Computed values

DD-PBE0 on HSE06 geometries run on gallium arsenide (GaAs), nitrogen-oxygen pair (NAs–OAs), charge 0, spin 1/2, about Cs symmetry, nucleus: As with 4 Ga at 2.45 to 2.48 Å, 5.65 Å from the atom with the most spin (remark: this charge is never the stable one; the isotropic part lacks core polarization) finished: isotropic part of the ⁷⁵As hyperfine interaction = 29.2 MHz, ⁷⁵As anisotropic hyperfine constant b (A∥ = a + 2b) = 5.87 MHz